C$_6$H$_9$ClN$_2$O$_6$S [#4]
functional: r²SCAN+rVV10
nearest-neighbour H–N distance: 1.02 angstrom
nearest-neighbour C–H distance: 1.08 angstrom
nearest-neighbour C–C distance: 1.38 angstrom
nearest-neighbour O–Cl distance: 1.44 angstrom
nearest-neighbour O–S distance: 1.44 angstrom

LaRh$_2$Al$_2$ [#139]
functional: DFT (r2SCAN)
nearest-neighbour Rh–Al distance: 2.45 angstrom
nearest-neighbour La–Rh distance: 3.26 angstrom

Sr$_2$CuF$_7$ [#15]
functional: DFT (r2SCAN)
nearest-neighbour Cu–F distance: 1.76 angstrom
nearest-neighbour Sr–F distance: 2.37 angstrom

NaGdP$_4$O$_{12}$ [#14]
functional: DFT (r2SCAN)
nearest-neighbour P–O distance: 1.48 angstrom
nearest-neighbour Gd–O distance: 2.34 angstrom
nearest-neighbour Na–O distance: 2.36 angstrom

Hf$_3$CoB$_7$ [#63]
functional: DFT (r2SCAN)
nearest-neighbour B–B distance: 1.73 angstrom
nearest-neighbour Co–B distance: 2.19 angstrom
nearest-neighbour Hf–B distance: 2.44 angstrom

LaNiSn$_3$ [#65]
functional: DFT (r2SCAN)
nearest-neighbour Ni–Sn distance: 2.49 angstrom
nearest-neighbour La–Sn distance: 3.37 angstrom

CuAlSe$_2$ [#160]
functional: DFT (r2SCAN)
nearest-neighbour Al–Se distance: 2.30 angstrom
nearest-neighbour Cu–Se distance: 2.35 angstrom

Ba$_2$AmS$_6$ [#137]
functional: r²SCAN+rVV10
nearest-neighbour S–S distance: 2.07 angstrom
nearest-neighbour Am–S distance: 2.73 angstrom
nearest-neighbour Ba–S distance: 3.24 angstrom

Li$_4$Tb$_3$SbS$_8$ [#166]
functional: DFT (r2SCAN)
nearest-neighbour Li–S distance: 2.74 angstrom
nearest-neighbour Sb–S distance: 2.74 angstrom
nearest-neighbour Tb–S distance: 2.74 angstrom

Ba$_3$Mg$_7$In$_4$ [#12]
functional: DFT (r2SCAN)
nearest-neighbour Mg–In distance: 2.96 angstrom
nearest-neighbour Ba–Mg distance: 3.58 angstrom
nearest-neighbour Ba–In distance: 3.59 angstrom

PdPt$_{12}$In$_3$ [#123]
functional: DFT (r2SCAN)
nearest-neighbour Pd–Pt distance: 2.78 angstrom
nearest-neighbour Pt–Pt distance: 2.78 angstrom
nearest-neighbour Pt–In distance: 2.83 angstrom

Ba$_3$PuZr$_2$O$_9$ [#164]
functional: DFT (r2SCAN)
nearest-neighbour Zr–O distance: 2.09 angstrom
nearest-neighbour Pu–O distance: 2.21 angstrom
nearest-neighbour Ba–O distance: 2.98 angstrom

Tb(CH$_3$ON)$_2$(HCO$_2$)$_3$ [#5]
functional: DFT (r2SCAN)
nearest-neighbour N–H distance: 1.01 angstrom
nearest-neighbour H–C distance: 1.09 angstrom
nearest-neighbour C–O distance: 1.25 angstrom
nearest-neighbour Tb–O distance: 2.32 angstrom

LaNi2Ge2 [I4/mmm]
functional: DFT (r2SCAN)
nearest-neighbour Ni–Ge distance: 2.37 angstrom
nearest-neighbour La–Ni distance: 3.24 angstrom

BaCa$_2$Zn [#139]
functional: DFT (r2SCAN)
nearest-neighbour Ca–Zn distance: 3.29 angstrom
nearest-neighbour Ba–Zn distance: 3.38 angstrom
nearest-neighbour Ca–Ca distance: 3.92 angstrom

Li$_2$W$_2$O$_7$ [#2]
functional: DFT (r2SCAN)
nearest-neighbour W–O distance: 1.73 angstrom
nearest-neighbour Li–O distance: 1.91 angstrom